First-principles data

Hf2Pd [I4/mmm], -0.5% biaxial strain in the (001) plane by PBEsol => wavenumber of the lowest-lying optical phonon at the Brillouin zone centre (negative if imaginary) 116.4 1/cm, e-ph resistivity at 300 K (I ∥ ab) 15.30 micro-ohm cm, ρ_c (phonon-limited, 300 K) 17.29 micro-ohm cm, e-ph coupling constant 0.335, 300 K electron mean free path 8.817 nm
AlB2N3 [I-4m2, No. 119], -0.8% (001) biaxial strain by MS2 (remark: doubtful) => directionally averaged hole effective mass (harmonic mean) 0.775 mₑ